Relaxed structures from a DFT study of an N vacancy near the interface of Si3N4 on GaN(1-100)

They can include metastable forms and reference structures, such as a clean host or a free molecule. Learned potentials proposed many of the starting structures, and made any amorphous part.

A periodic cell (Ga80H18N149Si50, charge -2, net moment 1 μB), relaxed in r2SCAN:
297
Lattice="12.7344 0 0 0 10.3688 0 -0.7444 -0.0573 24.4299" pbc="T T T"
Ga 4.696 2.378 0.407
N 4.607 4.396 0.448
Ga 7.782 2.582 0.465
Ga 10.954 2.436 0.551
Ga 1.463 2.485 0.64
N 1.422 9.532 0.597
N 1.266 4.528 0.666
N 7.682 4.596 0.711
N 10.845 9.678 0.688
N 10.836 4.452 0.774
N 4.762 9.608 0.84
Ga 1.307 7.603 0.944
Ga 10.846 7.711 0.945
Ga 4.534 7.661 0.959
Ga 7.706 7.7 0.973
N 7.776 9.641 0.979
N 3.117 1.797 1.471
N 9.341 1.945 1.542
Ga 12.554 10.311 1.524
N 12.549 1.899 1.562
N 6.251 1.972 1.57
Ga 3.045 10.263 1.606
Ga 9.359 0.008 1.74
Ga 2.984 4.853 1.675
Ga 6.06 5.095 1.71
Ga 12.482 5.124 1.739
Ga 6.215 0.038 1.792
Ga 9.274 5.133 1.758
N 2.917 6.942 1.807
N 6.112 7.038 1.848
N 9.284 7.075 1.882
N 12.418 7.09 1.866
Ga 3.022 2.72 3.229
Ga 12.559 2.577 3.448
N 12.527 9.732 3.423
Ga 6.14 2.601 3.452
Ga 9.335 2.572 3.451
N 2.97 9.687 3.451
N 6.015 4.535 3.553
N 9.297 4.511 3.569
N 12.591 4.524 3.57
Ga 2.929 7.724 3.59
Ga 6.116 7.758 3.627
Ga 12.479 7.77 3.636
N 6.154 9.734 3.589
N 9.353 9.724 3.558
Ga 9.307 7.755 3.655
N 1.447 1.983 4.339
Ga 1.394 0.02 4.361
Ga 4.519 0.024 4.416
Ga 10.968 0.002 4.417
N 4.527 1.989 4.364
N 7.742 1.956 4.405
N 10.944 1.952 4.389
Ga 7.751 0.007 4.464
Ga 1.601 5.189 4.534
Ga 4.271 5.208 4.507
Ga 7.657 5.164 4.461
Ga 10.951 5.154 4.466
N 7.705 7.118 4.531
N 10.896 7.11 4.541
N 1.329 7.164 4.521
N 4.533 7.173 4.522
Ga 1.393 2.591 6.22
Ga 4.552 2.606 6.234
N 1.376 9.746 6.231
Ga 7.738 2.591 6.261
Ga 10.934 2.577 6.254
N 7.713 4.537 6.301
N 10.905 4.525 6.31
Ga 1.356 7.787 6.324
Ga 4.536 7.797 6.329
Ga 7.712 7.77 6.34
Ga 10.902 7.761 6.345
N 7.746 9.726 6.284
N 10.948 9.72 6.264
N 4.535 9.756 6.264
N 1.353 4.524 6.38
N 4.556 4.54 6.356
Ga -0.197 -0.007 7.182
Ga 2.946 0.017 7.178
Ga 6.139 0.016 7.156
Ga 9.348 -0.009 7.166
N -0.2 1.94 7.186
N 9.338 1.944 7.192
N 2.971 1.962 7.194
N 6.144 1.965 7.199
Ga 6.134 5.185 7.236
Ga 9.304 5.163 7.218
Ga 12.498 5.161 7.228
N 2.947 7.138 7.242
N 12.498 7.12 7.238
Ga 2.96 5.174 7.253
N 6.123 7.143 7.258
N 9.299 7.117 7.251
Ga -0.196 2.558 9.041
Ga 2.979 2.609 9.032
Ga 9.339 2.573 9.042
N -0.186 9.704 9.03
N 2.957 9.735 9.019
N 6.146 9.748 8.977
N 9.339 9.701 8.985
Ga 6.155 2.616 9.052
N -0.228 4.507 9.072
N 9.286 4.521 9.07
N 2.982 4.554 9.105
N 6.147 4.557 9.086
Ga -0.25 7.749 9.05
Ga 9.279 7.746 9.075
Ga 2.948 7.78 9.052
Ga 6.13 7.793 9.077
Ga 7.75 0.003 9.868
Ga 4.563 0.056 9.87
N 10.881 7.067 9.949
Ga 10.93 10.31 9.904
Ga 1.393 -0.023 9.991
N 1.414 1.929 9.996
N 10.941 1.894 9.971
N 4.553 2.012 10.014
N 7.754 1.964 9.997
Ga 10.897 5.113 9.96
Ga 1.367 5.152 9.977
Ga 4.577 5.196 10.029
Ga 7.708 5.175 10.047
N 1.345 7.112 9.957
N 4.533 7.149 9.993
N 7.691 7.126 10.049
N 7.752 9.703 11.643
N 4.612 9.799 11.649
N 10.943 9.604 11.692
Ga 1.456 2.542 11.832
Ga 10.969 2.473 11.82
N 10.892 4.415 11.769
N 1.399 4.487 11.806
Ga 10.827 7.662 11.763
Ga 1.291 7.753 11.752
Ga 4.487 7.84 11.782
Ga 7.794 2.614 11.851
Ga 4.563 2.691 11.867
N 4.609 4.639 11.903
N 7.657 4.567 11.917
Ga 7.647 7.778 11.896
N 1.43 9.708 11.862
Ga 6.222 0.069 12.547
N -0.309 6.978 12.643
Ga 9.354 10.161 12.617
N 6.171 1.99 12.655
Ga -0.243 4.974 12.715
N 2.852 7.12 12.712
Ga -0.234 10.261 12.744
Ga 3.134 -0.018 12.767
N 9.379 1.747 12.795
N -0.099 1.863 12.752
Ga 9.327 4.973 12.794
Ga 2.939 5.183 12.772
N 9.268 6.957 12.778
N 5.997 7.391 12.946
N 3.032 1.942 12.984
Ga 6.121 5.315 13.043
H 6.165 2.173 13.66
H 11.98 9.899 14.138
Si 2.67 8 14.231
N 3.84 9.188 14.158
N 8.969 9.218 14.214
Si -0.3 7.433 14.307
N 9.294 3.891 14.378
N -0.315 4.045 14.354
N 3.16 4.358 14.427
Si 9.281 7.56 14.449
Si 5.453 8.57 14.36
N 6.369 9.988 14.379
Si 9.579 2.201 14.51
Si -0.107 2.385 14.457
Si 2.91 2.669 14.645
N 1.057 8.458 14.628
N 6.024 5.004 14.996
N 10.882 7.532 14.981
N 11.165 1.784 15.13
Si 7.875 10.055 15.188
N 1.401 2.145 15.396
N 0.286 6.287 15.418
Si 4.479 4.425 15.522
N 8.428 6.334 15.501
H 11.167 0.862 15.551
N 8.58 1.242 15.633
N 2.881 7.146 15.684
N 4.277 2.652 15.798
N 5.577 7.583 15.757
Si 9.18 4.691 15.86
Si -0.359 4.824 15.851
Si 6.765 6.314 16.034
H 10.936 7.296 15.966
Si 1.28 7.436 16.091
H 7.33 3.521 16.465
N 10.778 4.855 16.514
N 7.691 9.053 16.547
Si 4.196 7.113 16.688
H 6.715 8.807 16.689
N 2.23 0.1 16.891
N 8.255 3.568 16.892
N 4.266 5.37 16.985
Si 1.619 1.747 17.136
H 1.592 4.851 17.107
N 0.648 4.498 17.231
Si 8.656 1.889 17.302
Si 4.429 2.232 17.461
N 0.798 8.007 17.567
H 9.91 9.767 17.57
Si 1.043 9.708 17.848
N 6.619 6.251 17.892
Si 8.538 9.465 17.948
N 12.05 9.94 17.931
N 4.79 0.586 18.011
N 2.854 2.506 18.133
Si 10.859 5.343 18.122
N 3.845 8.089 18.077
Si 3.434 9.832 18.095
N 5.63 3.279 18.223
Si 5.379 5.082 18.244
N 7.747 0.666 18.307
N 0.238 1.994 18.266
N 10.109 2.114 18.278
N 10.897 7.037 18.292
Si 12.083 8.203 18.461
Si 11.506 1.036 18.71
Si 0.374 3.696 18.725
H 2.337 6.185 18.841
Si 6.213 0.264 19.02
N 9.335 5.131 18.978
N 8.468 8.075 18.96
N 11.581 4.229 19.233
N 2.092 9.831 19.232
Si 6.867 7.497 19.275
Si 9.972 3.518 19.418
Si 9.541 6.838 19.398
Si 3.42 6.984 19.408
N 6.046 8.992 19.397
N 4.763 5.839 19.696
Si 5.812 2.757 19.896
Si 2.766 2.872 19.859
N 1.579 4.158 19.903
H 7.534 4.331 19.878
N -0.145 8.338 20.066
H 5.355 8.925 20.142
N 11.035 0.417 20.35
N 6.017 1.157 20.495
N 4.327 3.251 20.484
Si 1.488 8.904 20.512
N 6.983 3.815 20.568
N 2.823 7.807 20.808
N 9.457 2.821 20.929
N 2.129 1.797 21.004
H 12.048 3.396 20.988
N 9.991 6.878 21.011
N 6.899 7.199 20.993
Si 4.774 4.786 21.101
H 10.685 6.155 21.224
Si 11.872 9.473 21.163
H 6.967 6.236 21.283
H 2.808 1.168 21.416
Si 10.621 1.686 21.541
N -0.632 2.504 21.461
Si 1.738 4.959 21.466
N 0.695 9.749 21.789
Si 8.029 3.218 21.882
N 3.343 5.175 21.864
Si 0.935 2.292 22.128
Si 5.891 0.976 22.29
N 1.151 6.368 22.348
Si 9.793 7.807 22.399
Si 6.95 8.24 22.442
H 11.528 3.873 22.486
Si 2.61 7.428 22.509
N 10.99 9.037 22.537
N 1.182 3.89 22.64
N 5.595 4.858 22.646
N 8.523 9.013 22.631
N 5.749 9.548 22.643
N 11.429 4.826 22.838
N 7.114 2.084 22.894
N 8.447 4.585 22.866
N 2.682 9.157 23.091
N 10.145 1.306 23.178
N 4.431 1.202 23.273
Si 0.312 5.172 23.436
Si 4.078 5.259 23.413
Si 1.196 10.04 23.377
Si 9.843 10.008 23.387
N 0.936 1.342 23.522
Si 6.989 5.316 23.533
Si 4.192 9.866 23.526
Si 9.95 5.137 23.602
N 9.899 6.803 23.741
N 3.736 6.89 23.675
N 6.901 7.014 23.65
H 0.001 6.732 24.117
H 6.977 9.844 24.425

A periodic cell (Ga80H18N149Si50, charge -4, net moment 1 μB), relaxed in r2SCAN:
297
Lattice="12.7344 0 0 0 10.3688 0 -0.7444 -0.0573 24.4299" pbc="T T T"
Ga 4.691 2.386 0.417
N 4.675 4.356 0.372
Ga 7.777 2.598 0.473
Ga 10.965 2.444 0.57
N 1.4 9.555 0.587
Ga 1.506 2.537 0.685
N 1.304 4.556 0.698
N 7.688 4.606 0.693
N 10.841 9.678 0.686
N 10.84 4.45 0.764
N 4.771 9.616 0.836
Ga 1.287 7.625 0.933
Ga 4.53 7.669 0.957
Ga 7.702 7.695 0.975
Ga 10.845 7.707 0.952
N 7.779 9.638 0.976
N 3.132 1.796 1.492
N 9.342 1.945 1.539
Ga 12.554 10.32 1.528
N 12.554 1.901 1.568
N 6.26 1.965 1.564
Ga 3.042 10.27 1.621
Ga 9.357 0.008 1.74
Ga 6.025 5.087 1.718
Ga 12.506 5.109 1.746
Ga 6.218 0.042 1.791
Ga 9.274 5.126 1.752
N 2.891 7.043 1.775
N 6.113 7.043 1.842
Ga 3.16 4.929 1.884
N 9.282 7.069 1.879
N 12.409 7.078 1.86
Ga 2.888 2.752 3.292
N 12.504 9.694 3.413
Ga 6.13 2.593 3.452
Ga 9.323 2.565 3.455
Ga 12.54 2.556 3.463
N 6.147 4.506 3.546
N 2.953 9.685 3.463
N 9.313 4.501 3.56
N 12.519 4.494 3.563
Ga 2.924 7.715 3.587
Ga 12.485 7.732 3.637
Ga 6.122 7.769 3.621
N 6.151 9.744 3.586
N 9.346 9.714 3.554
Ga 9.308 7.748 3.653
Ga 4.313 5.239 4.29
Ga 4.502 0.031 4.412
N 1.347 1.874 4.407
N 7.739 1.938 4.407
N 10.915 1.927 4.395
N 4.503 1.99 4.352
Ga 1.36 10.329 4.382
Ga 10.962 10.351 4.415
Ga 7.747 -0.001 4.465
Ga 1.618 5.054 4.467
Ga 10.94 5.138 4.465
Ga 7.698 5.155 4.461
N 1.33 7.11 4.51
N 7.712 7.116 4.53
N 10.889 7.095 4.543
N 4.548 7.22 4.518
Ga 1.368 2.562 6.229
Ga 4.535 2.619 6.2
Ga 7.73 2.585 6.254
Ga 10.924 2.558 6.254
N 7.722 4.53 6.306
N 10.896 4.506 6.314
N 4.55 4.551 6.268
Ga 1.355 7.735 6.306
Ga 10.9 7.744 6.343
Ga 4.534 7.792 6.318
Ga 7.707 7.761 6.337
N 1.367 9.693 6.252
N 7.739 9.716 6.287
N 10.939 9.702 6.265
N 4.529 9.756 6.266
N 1.339 4.494 6.38
Ga 6.129 0.017 7.149
Ga 2.938 0.003 7.172
N 2.964 1.948 7.188
N 9.326 1.932 7.196
N 12.511 1.915 7.204
N 6.132 1.965 7.185
Ga 12.497 5.138 7.219
Ga 2.968 5.155 7.192
Ga 6.111 5.172 7.193
Ga 9.302 5.152 7.222
N 2.95 7.119 7.234
N 12.491 7.095 7.239
Ga -0.201 10.338 7.182
Ga 9.342 10.349 7.164
N 6.12 7.132 7.253
N 9.296 7.106 7.253
Ga -0.205 2.545 9.043
Ga 2.974 2.602 9.016
Ga 6.146 2.609 9.033
Ga 9.332 2.563 9.041
Ga -0.252 7.733 9.044
Ga 2.944 7.765 9.036
N -0.193 9.687 9.036
N 2.952 9.722 9.019
N 6.141 9.738 8.973
N 9.335 9.69 8.988
N -0.236 4.493 9.076
N 2.983 4.547 9.075
N 9.284 4.511 9.075
N 6.14 4.552 9.065
Ga 9.276 7.736 9.073
Ga 6.125 7.782 9.065
Ga 4.558 0.048 9.863
Ga 7.742 -0.005 9.861
Ga 10.927 10.3 9.904
N 1.41 1.918 9.994
N 10.932 1.882 9.979
N 4.548 2.002 10.003
N 7.744 1.954 9.99
Ga 1.371 5.138 9.957
Ga 10.894 5.103 9.96
Ga 4.57 5.187 10.008
Ga 7.698 5.166 10.034
N 1.344 7.099 9.953
N 4.529 7.142 9.989
N 7.686 7.119 10.047
N 10.878 7.056 9.953
Ga 1.389 10.335 9.985
N 7.75 9.698 11.643
N 4.608 9.795 11.649
Ga 1.29 7.746 11.742
N 10.94 9.598 11.698
Ga 1.462 2.538 11.824
Ga 10.963 2.467 11.82
Ga 7.792 2.61 11.838
N 10.891 4.41 11.775
N 1.399 4.484 11.8
Ga 10.827 7.656 11.761
Ga 4.484 7.836 11.773
Ga 4.554 2.688 11.85
N 4.607 4.638 11.893
N 7.654 4.562 11.911
Ga 7.64 7.77 11.889
N 1.426 9.701 11.863
Ga 6.218 0.069 12.542
N 6.166 1.989 12.646
N -0.31 6.976 12.649
Ga 9.35 10.156 12.616
Ga -0.241 4.971 12.707
N 2.848 7.119 12.714
Ga -0.235 10.261 12.74
Ga 3.129 -0.019 12.766
N 9.377 1.738 12.805
N -0.096 1.864 12.756
Ga 9.322 4.967 12.786
Ga 2.941 5.179 12.761
N 9.266 6.953 12.782
N 3.031 1.938 12.996
Ga 6.119 5.315 13.033
N 5.99 7.401 12.953
H 6.159 2.179 13.65
H 11.988 9.907 14.141
Si 2.669 8.001 14.229
N 3.837 9.19 14.166
N 8.966 9.216 14.22
Si -0.301 7.432 14.309
N 9.296 3.89 14.382
N -0.309 4.049 14.358
N 3.159 4.362 14.427
Si 9.281 7.558 14.447
Si 5.451 8.573 14.356
N 6.367 9.994 14.382
Si 9.58 2.2 14.511
Si -0.104 2.388 14.457
Si 2.911 2.67 14.645
N 1.056 8.458 14.634
N 6.026 5.005 15.003
N 10.882 7.534 14.984
N 11.168 1.79 15.138
Si 7.873 10.056 15.19
N 1.401 2.152 15.404
N 0.283 6.292 15.43
Si 4.477 4.431 15.522
N 8.431 6.335 15.506
H 11.173 0.864 15.55
N 8.584 1.242 15.64
N 2.88 7.149 15.686
N 4.276 2.66 15.802
N 5.579 7.588 15.759
Si 9.183 4.693 15.86
Si -0.355 4.825 15.853
Si 6.765 6.314 16.032
H 10.935 7.306 15.97
Si 1.28 7.443 16.094
H 7.334 3.526 16.48
N 10.781 4.859 16.516
N 7.689 9.059 16.554
Si 4.196 7.12 16.689
H 6.717 8.799 16.689
N 2.231 0.106 16.895
N 8.264 3.57 16.899
N 4.262 5.377 16.987
Si 1.621 1.754 17.141
H 1.595 4.853 17.108
N 0.651 4.499 17.235
Si 8.665 1.892 17.307
Si 4.43 2.241 17.462
N 0.805 8.014 17.573
H 9.912 9.77 17.572
N 6.625 6.255 17.888
Si 1.049 9.714 17.857
N 12.055 9.944 17.94
N 4.795 0.593 18.003
Si 8.54 9.469 17.953
N 2.856 2.511 18.139
Si 10.863 5.35 18.123
N 3.844 8.099 18.076
Si 3.438 9.841 18.097
N 5.636 3.287 18.214
Si 5.383 5.089 18.239
N 7.753 0.672 18.31
N 0.244 1.998 18.276
N 10.118 2.118 18.283
N 10.906 7.044 18.298
Si 12.094 8.207 18.475
Si 11.514 1.04 18.723
Si 0.381 3.702 18.735
H 2.342 6.196 18.853
Si 6.215 0.27 19.017
N 9.342 5.137 18.982
N 8.474 8.077 18.962
N 11.588 4.239 19.231
N 2.1 9.844 19.237
Si 6.872 7.5 19.275
Si 9.985 3.523 19.426
Si 9.548 6.842 19.408
Si 3.424 7 19.415
N 6.049 8.998 19.384
N 4.774 5.857 19.688
Si 5.829 2.763 19.89
Si 2.773 2.884 19.868
N 1.585 4.17 19.905
H 7.562 4.329 19.862
N -0.128 8.347 20.076
H 5.39 8.936 20.157
N 11.04 0.416 20.355
N 6.014 1.159 20.487
N 4.343 3.264 20.467
N 7.017 3.798 20.543
Si 1.503 8.927 20.531
N 2.836 7.825 20.816
N 9.48 2.825 20.934
N 2.162 1.817 21.032
H 12.06 3.421 21.028
N 10.014 6.889 21.012
N 6.915 7.21 20.991
Si 4.771 4.799 21.086
H 10.705 6.164 21.231
Si 11.882 9.478 21.174
H 6.818 6.256 21.299
N -0.606 2.5 21.435
H 2.877 1.261 21.49
Si 10.642 1.692 21.548
Si 1.738 4.975 21.48
N 0.7 9.777 21.796
Si 8.042 3.222 21.88
N 3.348 5.175 21.852
Si 0.95 2.308 22.146
Si 5.893 0.982 22.291
N 1.167 6.386 22.363
Si 9.799 7.81 22.404
Si 6.962 8.25 22.445
H 11.546 3.885 22.511
Si 2.62 7.442 22.526
N 10.999 9.037 22.543
N 1.177 3.909 22.644
N 5.627 4.899 22.591
N 8.534 9.022 22.619
N 5.758 9.554 22.639
N 11.446 4.842 22.839
N 7.119 2.091 22.884
N 8.463 4.591 22.85
N 2.679 9.168 23.097
N 10.159 1.309 23.177
N 4.431 1.204 23.259
Si 4.106 5.257 23.396
Si 9.853 10.013 23.392
Si 1.197 10.069 23.394
N 0.949 1.372 23.542
Si 0.332 5.187 23.479
Si 7.006 5.323 23.522
Si 4.194 9.873 23.532
Si 9.961 5.138 23.603
N 6.916 7.022 23.645
N 9.898 6.805 23.741
N 3.767 6.895 23.663
H -0.03 6.738 24.113
H 6.979 9.845 24.424

A periodic cell (Ga80H18N149Si50, charge -3), relaxed in r2SCAN:
297
Lattice="12.7344 0 0 0 10.3688 0 -0.7444 -0.0573 24.4299" pbc="T T T"
Ga 4.706 2.387 0.415
N 4.742 4.314 0.401
Ga 7.782 2.583 0.463
Ga 10.971 2.436 0.559
N 1.418 9.508 0.607
Ga 1.511 2.549 0.665
N 10.812 4.436 0.745
N 1.202 4.508 0.679
N 7.704 4.587 0.678
N 10.847 9.668 0.686
N 4.773 9.562 0.846
Ga 10.846 7.697 0.943
Ga 1.309 7.56 0.973
Ga 4.513 7.597 0.983
Ga 7.693 7.671 0.971
N 7.783 9.614 0.979
N 3.139 1.745 1.46
N 9.349 1.933 1.543
Ga 12.566 10.313 1.514
N 6.276 1.935 1.575
N 12.557 1.889 1.567
Ga 3.052 10.223 1.608
Ga 9.36 -0.002 1.732
Ga 6.035 5.044 1.681
Ga 9.267 5.117 1.735
Ga 12.46 5.096 1.731
Ga 6.218 0.015 1.782
N 2.902 6.98 1.872
N 6.115 7.003 1.858
N 9.28 7.062 1.881
N 12.398 7.075 1.882
Ga 2.867 4.942 2.528
Ga 3.032 2.624 3.212
Ga 6.173 2.575 3.442
Ga 9.339 2.563 3.445
Ga 12.537 2.562 3.44
N 12.509 9.739 3.423
N 6.22 4.49 3.526
N 2.97 9.691 3.481
N 9.293 4.495 3.55
N 12.368 4.484 3.554
Ga 2.922 7.723 3.643
Ga 6.132 7.764 3.617
Ga 9.302 7.757 3.643
Ga 12.451 7.79 3.634
N 6.173 9.727 3.589
N 9.354 9.717 3.557
Ga 1.346 5.226 4.347
Ga 4.512 5.23 4.31
Ga 1.38 0.001 4.367
Ga 4.536 0.002 4.42
Ga 10.96 -0.001 4.417
N 1.412 1.941 4.353
N 4.565 1.947 4.37
N 7.766 1.934 4.423
N 10.927 1.933 4.409
Ga 7.759 -0.001 4.463
Ga 7.724 5.165 4.454
Ga 10.864 5.16 4.469
N 7.718 7.12 4.543
N 10.872 7.117 4.556
N 1.276 7.23 4.56
N 4.57 7.224 4.555
Ga 1.387 2.607 6.179
Ga 4.555 2.622 6.191
Ga 10.926 2.586 6.248
N 4.55 4.567 6.241
Ga 7.742 2.598 6.253
N 7.723 4.543 6.31
N 10.887 4.533 6.326
N 1.351 4.554 6.26
Ga 1.34 7.812 6.339
Ga 4.546 7.816 6.338
Ga 7.711 7.774 6.339
Ga 10.897 7.767 6.348
N 7.746 9.729 6.296
N 10.946 9.725 6.277
N 1.372 9.766 6.26
N 4.537 9.772 6.29
Ga 2.956 5.196 7.143
Ga -0.2 0.015 7.182
Ga 2.946 0.044 7.172
Ga 6.141 0.034 7.154
Ga 9.347 -0.001 7.167
N -0.203 1.962 7.187
N 2.97 1.992 7.176
N 6.143 1.984 7.199
N 9.336 1.95 7.205
Ga 6.115 5.19 7.192
Ga 9.299 5.172 7.233
Ga 12.511 5.167 7.184
N 2.944 7.154 7.236
N 6.127 7.146 7.27
N 9.295 7.125 7.267
N 12.488 7.124 7.254
Ga -0.196 2.573 9.03
Ga 2.977 2.631 9.002
Ga 6.151 2.63 9.039
Ga 9.336 2.583 9.041
N -0.222 4.52 9.048
N 2.978 4.577 9.039
Ga 2.946 7.792 9.038
N -0.19 9.717 9.037
N 9.338 9.712 8.995
N 2.956 9.75 9.019
N 6.147 9.761 8.982
N 9.284 4.529 9.086
N 6.138 4.57 9.062
Ga -0.255 7.76 9.051
Ga 6.13 7.803 9.074
Ga 9.277 7.757 9.08
Ga 7.748 0.015 9.869
Ga 4.561 0.069 9.864
Ga 10.905 5.124 9.949
Ga 1.375 5.165 9.944
Ga 10.93 10.321 9.907
Ga 1.393 -0.01 9.983
N 1.416 1.943 9.985
N 10.942 1.906 9.971
N 4.546 2.027 10.003
N 7.749 1.976 9.998
Ga 4.564 5.208 9.993
Ga 7.696 5.184 10.036
N 1.345 7.126 9.955
N 10.879 7.077 9.957
N 4.529 7.162 9.989
N 7.688 7.136 10.055
N 7.752 9.713 11.646
N 4.613 9.81 11.645
Ga 1.293 7.761 11.748
N 10.943 9.612 11.698
Ga 10.969 2.483 11.817
Ga 1.454 2.552 11.818
Ga 7.789 2.623 11.848
N 10.895 4.425 11.762
N 1.403 4.497 11.783
Ga 10.828 7.669 11.766
Ga 4.485 7.85 11.775
Ga 4.56 2.701 11.852
N 4.603 4.649 11.877
N 7.652 4.575 11.91
Ga 7.646 7.787 11.896
N 1.429 9.717 11.858
Ga 6.219 0.077 12.548
N -0.307 6.983 12.641
Ga 9.353 10.169 12.62
N -0.099 1.873 12.743
N 6.165 1.999 12.651
Ga -0.237 4.98 12.706
N 2.852 7.128 12.707
Ga -0.232 10.27 12.744
Ga 3.132 -0.011 12.761
N 9.376 1.757 12.789
Ga 9.326 4.981 12.787
Ga 2.939 5.19 12.759
N 9.268 6.964 12.777
N 5.995 7.397 12.939
N 3.029 1.95 12.97
Ga 6.115 5.321 13.032
H 6.154 2.185 13.655
H 11.991 9.919 14.143
Si 2.669 8.005 14.23
N 3.838 9.194 14.152
N 8.967 9.221 14.213
N -0.307 4.052 14.346
Si -0.297 7.431 14.307
N 9.294 3.899 14.37
N 3.16 4.362 14.412
Si 5.45 8.575 14.359
N 6.368 9.992 14.377
Si 9.577 2.209 14.507
Si -0.103 2.392 14.451
Si 9.28 7.562 14.45
Si 2.906 2.673 14.638
N 1.056 8.46 14.625
N 6.019 5.008 14.981
N 10.884 7.534 14.977
N 11.165 1.794 15.12
Si 7.875 10.059 15.19
N 1.401 2.141 15.387
N 0.291 6.288 15.417
Si 4.476 4.427 15.514
N 8.426 6.337 15.495
H 11.169 0.883 15.564
N 8.582 1.246 15.629
N 2.882 7.151 15.679
N 4.271 2.655 15.788
N 5.573 7.584 15.75
Si 9.182 4.694 15.857
Si -0.354 4.824 15.852
Si 6.762 6.316 16.032
H 10.938 7.313 15.965
Si 1.281 7.44 16.094
H 7.333 3.519 16.467
N 10.78 4.858 16.506
N 7.69 9.053 16.546
Si 4.194 7.113 16.69
H 6.713 8.817 16.693
N 2.223 0.094 16.895
N 8.262 3.568 16.884
N 4.264 5.368 16.974
Si 1.616 1.741 17.139
H 1.595 4.839 17.105
N 0.651 4.485 17.227
Si 8.663 1.889 17.308
Si 4.424 2.231 17.456
N 0.799 8.004 17.569
H 9.909 9.764 17.564
N 6.614 6.246 17.879
Si 1.044 9.704 17.864
N 12.051 9.932 17.938
N 4.79 0.583 17.993
Si 8.539 9.463 17.951
N 2.851 2.503 18.13
Si 10.857 5.342 18.12
N 3.84 8.086 18.075
Si 3.434 9.829 18.098
N 5.63 3.277 18.206
Si 5.374 5.076 18.239
N 7.747 0.665 18.299
N 0.239 1.987 18.266
N 10.116 2.109 18.279
N 10.898 7.036 18.287
Si 12.088 8.195 18.474
Si 11.509 1.026 18.726
Si 0.378 3.691 18.734
H 2.336 6.182 18.832
Si 6.208 0.262 19.014
N 9.337 5.127 18.976
N 8.469 8.068 18.955
N 11.585 4.232 19.221
N 2.1 9.823 19.24
Si 6.869 7.493 19.274
Si 9.986 3.515 19.429
Si 9.544 6.834 19.406
Si 3.413 6.981 19.414
N 6.044 8.989 19.375
N 4.76 5.839 19.688
Si 5.823 2.75 19.888
Si 2.767 2.867 19.867
N 1.581 4.152 19.905
H 7.562 4.314 19.856
N -0.13 8.33 20.072
H 5.391 8.927 20.155
N 11.031 0.393 20.352
N 6.004 1.145 20.486
N 4.336 3.251 20.46
N 7.02 3.774 20.531
Si 1.501 8.901 20.535
N 2.823 7.789 20.821
N 9.481 2.81 20.931
N 2.162 1.792 21.029
N 10.017 6.884 21.006
N 6.914 7.196 20.985
H 12.064 3.411 21.052
Si 4.748 4.785 21.094
H 10.705 6.155 21.227
Si 11.88 9.459 21.174
H 6.773 6.247 21.293
N -0.602 2.468 21.403
H 2.88 1.236 21.482
Si 10.64 1.675 21.542
Si 1.723 4.944 21.492
N 0.7 9.752 21.798
Si 8.038 3.206 21.871
N 3.331 5.137 21.878
Si 0.943 2.269 22.142
Si 5.887 0.96 22.296
N 1.145 6.352 22.369
Si 9.8 7.8 22.401
Si 6.962 8.234 22.444
H 11.513 3.867 22.498
Si 2.608 7.396 22.536
N 11 9.025 22.546
N 1.158 3.869 22.646
N 5.62 4.891 22.581
N 8.533 9.01 22.618
N 5.756 9.531 22.64
N 8.454 4.583 22.828
N 11.422 4.832 22.801
N 7.116 2.073 22.882
N 2.678 9.133 23.101
N 10.159 1.298 23.176
N 4.432 1.173 23.277
Si 4.097 5.209 23.431
Si 1.198 10.034 23.398
Si 9.853 10.002 23.39
N 0.935 1.336 23.545
Si 0.307 5.14 23.485
Si 7 5.306 23.506
Si 4.193 9.837 23.539
Si 9.947 5.124 23.583
N 6.912 7.005 23.642
N 9.895 6.791 23.737
N 3.744 6.851 23.684
H -0.007 6.725 24.132
H 6.98 9.818 24.425
